First-principles data

crystal; space group; case; theory; result; experiment
FeNi; Pm-3m; on the lattice of FePd; PBE; net spin moment 1.9 μB per atom; unstrained Fe0.5Ni0.5 (alloy, Fm-3m): saturation moment per atom 1.56 μB (single crystal, 300 K, disordered, volume magnetization)
orthorhombic Nb2O5; Pbam, no. 55; -; HSE06; computed E_g (direct) 3.921 eV; Nb2O5 (orthorhombic, Pbam): band gap 3.5 eV
hexagonal Ir2Cu3Al3; P-6m2, no. 187; under an applied pressure of 8 GPa; PBE; electronic DOS in a window of about ±0.2 eV centered on the Fermi energy 0.399 states/eV per atom; -
orthorhombic NaLiO8Cl2; Amm2, no. 38; (100)-plane biaxial strain: -1.2%; PBE; "energy relative to the unstrained structure 1.035 meV atom⁻¹; average of the two in-plane principal stresses (tension taken as positive) -0.568 GPa"; -